compound; symmetry; functional; result
CoCaTeO5; C2/c; r²SCAN+U; mass that the first step gives off as O2 2.4 %
VCu3O6; P-1; r2SCAN meta-GGA; "density 5.27 g/cm³; energy above competing phases 10 meV/atom; cohesive energy 4.68 eV/atom"